crystal & space group & system & method & remark & result \\
\hline
Pca2_1 Hf$_{0.5}$Zr$_{0.5}$O$_{2}$:Mo with 12.5% Mo and 6.25% charge-compensating vacancies, both on the cation sublattice & - & zero stress, one Zr$_{14}$Hf$_{12}$Mo$_{4}$O$_{64}$ special quasirandom structure (SQS) & r²SCAN & not checked against measurements & computed E$_{g}$ (counting any defect levels) 2.20 eV \\
wurtzite-type AlN with lutetium substituted on 33.3% of the cation sites & - & (0001) film, +1% epitaxial strain, one Al$_{32}$Lu$_{16}$N$_{48}$ SQS supercell, single-domain state & r²SCAN & not checked against measurements & elastic modulus C11 274 GPa; elastic modulus C12 129 GPa; elastic modulus C13 122 GPa; elastic modulus C33 213 GPa; elastic modulus C44 96 GPa \\
one Ar atom on free-standing graphene with a six-atom hole (one ring) whose 6 rim atoms each carry one H & - & in its physisorption well & r²SCAN+rVV10 & - & distance from the midplane of the sheet 2.49 angstrom; in-plane radial distance r from the defect center 0.07 angstrom; Bader charge on Ar 0.00 e; shortest distance between the guest Ar and the H atoms of the sheet 3.08 angstrom; maximum atomic displacement Δr$_{max}$ within the membrane 0.06 angstrom; total spin magnetic moment 0.00 μB \\
CaTiO$_{3}$ perovskite (1 Ca_Ti + 1 O vacancy per 8 f.u.) & - & stress-free, lowest-energy arrangement identified & HSE06 on r²SCAN+rVV10 geometries & not checked against measurements & energy relative to 0.875 perovskite CaTiO3 + 0.25 rock-salt CaO 303.6 meV per formula unit \\
gas-phase dissociative ionization e⁻ + Ta(O)H(OiPr)2 → Ta(O)H(OiPr) + OiPr⁺ (rearranged) + 2 e⁻ & - & - & ωB97M-V//ωB97X-D3(BJ) & not checked against measurements & thermodynamic energy threshold E$_{thr}$ at 0 K 10.99 eV \\
CrB-type SiZr & - & geometry optimized at the r²SCAN level, axis convention c < a < b & HSE06 + Boltzmann transport with a constant mean free path & not checked against measurements & orbital magnetoresistance with the field perpendicular to the current (three-axis average, field × mean free path = 100 T nm) 2.3 %; orbital magnetoresistance with the field perpendicular to the current (three-axis average, field × mean free path = 1000 T nm) 62 %; orbital Δρ$_{∥}$/ρ$_{0}$ averaged over three axes at Bℓ = 100 T·nm 1.5 %; orbital Δρ$_{∥}$/ρ$_{0}$ averaged over three axes at Bℓ = 1000 T·nm 26 % \\
a-SiO$_{2}$ (4.1 OH/nm²) & - & tricarbonyl(cycloheptatriene)molybdenum adsorbed on a full inhibitor layer of acetic acid (bound by AcOH + OH* → C2H3O2* + H2O; 3.4 per nm²), less one molecule per cell,, lateral cell area 1.45 nm², under 10 Pa of gas & transition-state theory on ωB97M-V//r²SCAN+rVV10 & not checked against measurements; one patch of a glass that a learned potential made; the slab has a lower form; with estimated vibrations & log10 of the equilibrium fractional coverage of the molecular (non-dissociated) precursor state at 250 °C, ignoring its reactions -6.9 \\
amorphous 3:1:2 indium-gallium-zinc oxide & - & In atom (bonded to 6 O; 3.74 Å from the defect) at an O vacancy holding two H (charge +2; as one H on metal and a hydroxyl; the missing O was bonded to 2 In, 1 Ga and 1 Zn; nearest metals In at 2.0 Å, In at 2.2 Å, Ga at 2.2 Å, Zn at 2.9 Å and Ga at 3.4 Å) & LAK on r²SCAN geometries & such values missed their lab check, which had only other elements; a learned potential made the glass & ¹¹⁵In quadrupolar coupling constant C_Q 250 MHz \\
GaInO$_{4}$Zn & R3m & Mg$_{In}$, using elemental reference phases for the atomic chemical potentials & r²SCAN with HSE06 band edges & not checked against measurements & formation energy (E$_{F}$ = E$_{g}$/2) -0.61 eV; stable charge state q at midgap E$_{F}$ -1 e \\
Zr-N bond-breaking reaction in wet etching of an oxidized zirconium nitride surface (modeled as the cluster Zr(OH)$_{3}$-NHZr(OH)$_{3}$) by aqueous HCl & - & extra explicit H2O: 3, etchant: 1 mol/L, preassociated, pathway: metal binds incoming ligand first & ωB97M-V/C-PCM//B3LYP-D4 & this method missed its lab check; no saddle was found, so a constrained structure stands in for it; includes the metal's uptake of water; the metal may hold too few waters; forms with a further bridge, which can be much lower, were left out & ΔG of TS2 vs. separated reactants (Zr–N cleavage, 25 °C) -171.3 kJ/mol \\
unmodified iridium (111) & - & ordered monolayer of the thiol C4H10S (R-SH → RS* + ½ H2, R = butyl), surface density 5.24 molecules per nm², 1 in each cell & optB88-vdW on rev-vdW-DF2 geometries & this kind of calculation missed its lab check; such changes were mostly too negative; noisy by about 0.05 eV & work function shift ΔΦ on coating -2.28 eV \\
CH$_{2}$OH on Si-terminated C54-TiSi$_{2}$(111) & - & - & rev-vdW-DF2 & this method missed its lab check & E$_{form}$ (ref. CH$_{4}$(g), H$_{2}$O(g), H$_{2}$(g)) 1.15 eV \\
InP (F-43m) with Si on 3.12% of the In sites (6.1×10²⁰ cm⁻³) & - & periodic array of neutral dopants, at the undoped r2SCAN+rVV10 lattice, no spin-orbit coupling & r²SCAN & not checked against measurements & band velocity at the Fermi surface normalized to the undoped band's (corrected for the dopant array's band folding) 0.94; unfolded spectral weight at the Fermi wave vector k$_{F}$ 91 %; silicon admixture in the band at the Fermi energy 3.2 %; contribution of the replaced host atom to the band at the Fermi surface before doping 1.9 % \\
aqueous cleavage of the Si-Si bond of Si(OH)-Si across the dimer of a nine-atom cage cut from Si(100) and capped with H (a cluster model of silicon) by HF & - & microsolvated by 3 extra waters, 1 mol/L etchant, associative route & LC-ωPBE-D3(BJ)/SMD//B3LYP-D4 & this method missed its lab check; the change with temperature is unreliable & base-10 logarithm of the per-bond Eyring rate in s⁻¹ at 80 °C and an etchant concentration of 1 mol L⁻¹ 0.0 \\
gas-phase dissociative ionization e⁻ + P(OEt) → P⁺ + OEt + 2 e⁻ & - & - & ωB97M-V//ωB97X-D3(BJ) & not checked against measurements; a structure keeps a stray imaginary mode & thermodynamic energy threshold E$_{thr}$ at 0 K 13.56 eV \\
BN & F$\bar{4}$3m & Fe$_{i}$, charge state +2 & r²SCAN & - & distance between Fe and its nearest B neighbour 1.82 angstrom; d(Fe–B) for the 2nd–4th nearest B atoms 1.83 angstrom; d_Fe–N (3 nearest N) 1.89 angstrom; d(Fe–N) for the 4th–6th nearest N atoms 1.93 angstrom \\
[RuF(OH)(H$_{2}$O)$_{4}$]⁺(aq) & - & octahedral structure, 2S + 1 = 2 & B3LYP-D4/C-PCM with no outer waters & - & bond distance between Ru and F 1.957 angstrom; Ru–O(hydroxo) bond length 1.926 angstrom; shortest ruthenium–water bond length 2.100 angstrom; length of the longest ruthenium–water bond 2.142 angstrom \\
Ruddlesden-Popper Sr$_{4}$Ti$_{3}$O$_{10}$ supercell (2 f.u.) in which Ca replaces 4 of the Sr atoms & - & lowest arrangement found, stress-free, space group Aea2 & DD-PBE0 on r²SCAN+rVV10 geometries & not checked against measurements; the Ruddlesden-Popper cell can't hold tilts that may lower it & computed E$_{g}$ 3.64 eV \\
reaction Ni(cyclo[CCHCHCHCH])* → Ni* + cyclo[CCHCHCHCH]* on Ni/Si-terminated NiSi(111) & - & - & RPBE//rev-vdW-DF2 & this method puts whole depositions too far uphill & reaction energy with each species adsorbed separately 0.15 eV \\
Co(acac) adsorbed on Co/Si-terminated CoSi(100) & - & acac: acetylacetonate & r²SCAN+rVV10//rev-vdW-DF2 & the same calculation in rev-vdW-DF2 missed its lab check; the energy of spin polarization is rev-vdW-DF2's; the slab's lower magnetic state isn't used & formation energy relative to Co(s), CH$_{4}$(g), H$_{2}$O(g) and H$_{2}$(g) 4.97 eV \\
gaseous CFClBr2⁻ & - & doublet, anion of: dibromochlorofluoromethane & ωB97X-D3(BJ) & - & Hirshfeld ρ$_{s}$(F) 0.04; Hirshfeld ρ$_{s}$(Cl) 0.08; minimum Br atomic spin population (Hirshfeld) 0.10; maximum Hirshfeld spin population on a single Br atom 0.33 \\
cubic O$_{3}$Y$_{2}$ & - & Ru$_{Y}$, at the 8a Wyckoff position with 6 O nearest neighbours, average distance 2.28 Å & DD-RSH-CAM & - & E$_{ZPL}$ (hole capture, initial charge 0) 3.75 eV; Franck–Condon shift for hole capture at charge 0 1.09 eV; mean energy of the phonons coupled to hole capture by a centre of charge 0 66 meV; lower limit on the Huang–Rhys factor for hole capture by a center of charge 0 16.4; classical barrier for nonradiative hole capture in charge state 0 1.63 eV; E$_{em}$ (radiative h⁺ capture, initial charge 0) 2.66 eV \\
monoclinic HfO2(010) between TiN(001) electrodes with 7.5 more O per nm² & - & O atom (bonded to 2 Ti at 1.93 to 2.14 Å and 2 Hf at 2.13 to 2.46 Å; 4.6 Å from the defect's centre; 1.9 Å into the monoclinic HfO2(010) from the electrode's outer plane) at an O vacancy (2.1 Å into the monoclinic HfO2(010) from the electrode's outer plane) in a stack & PBEsol ΔSCF on r²SCAN geometries & atoms' shifts narrowly missed their lab check; one small model of the interface; includes a wider rearrangement of the stack & O 1s core-level shift relative to the same atom in the defect-free structure 0.20 eV; initial-state part of the defect-induced O 1s BE shift (same atom, with vs. without the defect) 0.13 eV; core-hole screening contribution to the O 1s shift with respect to the same atom in the absence of the defect 0.07 eV \\
the gas-phase dissociation Mo(CO)(NH3)⁻ → Mo(CO)⁻ + NH3 & - & - & ωB97M-V//ωB97X-D3(BJ) & not checked against measurements; spin-contaminated; a ground state's spin is unsure & dissociation energy D_0 0.80 eV \\
bare W(110) slab & - & reaction [C5H14NSi]* + HfI4 → I* + [C5H14NSi]HfI3* at a full inhibitor layer of (dimethylamino)trimethylsilane (bound by SiMe3(NMe2) → SiC5H14N* + ½ H2; 2.0 per nm²), 1.48 nm² supercell & r²SCAN+rVV10 & - & length of the reacting Hf–N bond in the transition-state structure 2.83 angstrom; length of the reacting Hf–I bond in the transition-state structure 3.00 angstrom; length of the reacting I–W bond in the transition-state structure 2.91 angstrom \\
monoclinic HfO$_{2}$ & P2$_{1}$/c & O$_{i}$, charge -1, spin 1/2, about C1 symmetry, nucleus: O with 2 O at 2.03 to 2.30 Å and 3 Hf at 2.10 to 2.35 Å, part of the defect and with the most spin & PBEsol on HSE06 geometries & this charge is never the stable one & isotropic part of the ¹⁷O hyperfine tensor -35.0 MHz; anisotropic ¹⁷O hyperfine coupling constant b (A∥ = a + 2b) -84.3 MHz; C$_{Q}$(¹⁷O) -7.16 MHz; Voronoi spin population of the atom 0.530 electrons \\
gaseous Mo(iPrCp)⁺ & - & triplet, rearranged, cation of: (isopropylcyclopentadienyl)molybdenum & r²SCAN-D4//ωB97X-D3(BJ) & - & E$_{el}$(quintet) − E$_{el}$(triplet) 0.21 eV \\
LaCl3(10-10) & - & reaction La* + 3 Cl* + 2 Hhfac(g) → La vacancy + LaCl(hfac)2(g) + 2 HCl(g) at a top La atom (originally bonded to 8 Cl), 1.96 nm² cell & ωB97M-V//r²SCAN+rVV10 & r2SCAN+rVV10 missed its lab check on which materials etch & overall reaction energy per atom removed 4.26 eV \\
C vacancy near the interface of SiO2 on 4H-SiC(1-100) & - & 4H-SiC region, 5.6 Å from interface no. 1, 4 Si in the site's first coordination shell & HSE & one site in one model; a metastable level; not converged with the cell's size; an unsure charge correction; this method missed its lab check & E$_{t}$ − E$_{v}$ (0/-2), 4H-SiC 2.44 eV; E$_{t}$ − E$_{v}$ (-1/-2), 4H-SiC 2.22 eV; E$_{C}$ − ε(-1/-2) of 4H-SiC 0.92 eV; (-1/-2) charge transition level above the VBM of amorphous SiO$_{2}$ 4.37 eV; depth of the (-1/-2) defect level below the conduction band edge of amorphous SiO$_{2}$ 3.10 eV; E$_{t}$ − E$_{v}$ (-2/-3), 4H-SiC 2.37 eV \\
wurtzite-type AlN with lanthanum substituted on 8.33% of the cation sites & - & (0001)-oriented film at -1% biaxial strain, single Al$_{44}$La$_{4}$N$_{48}$ special quasirandom structure & LDA & not checked against measurements & cell parameter a 3.130 angstrom; c lattice parameter 5.073 angstrom \\
reaction Mo((CH3)3CN)2(N(CH3)2)2(g) + 24 N2O(g) → Mo(s) + 12 CO2(g) + 15 H2(g) + 26 N2(g) & - & - & RPBE//rev-vdW-DF2 & this method missed its lab check, putting depositions too far uphill & ΔE$_{el}$ for the reaction -51.67 eV; Gibbs reaction energy at 200 °C, all gases at 1 bar each -73.78 eV; Gibbs reaction energy at 300 °C, all gases at 1 bar each -77.54 eV; Gibbs reaction energy at 400 °C, all gases at 1 bar each -81.38 eV \\
asymmetric 51.7° grain boundary (6 -8 5)/(2 0 -1) (Σ25) in L12 Al3Sc & - & - & r²SCAN & - & largest interstitial site radius, center to nearest nucleus 2.33 angstrom \\